{"formula": "Pt2Cu3Ni3", "sg": "Fmmm, #69", "xc": "HSE", "remark": "doubtful", "E_mix (ref. PtNi3 and PtCu3, both Pm-3m) [meV per atom]": 1.714}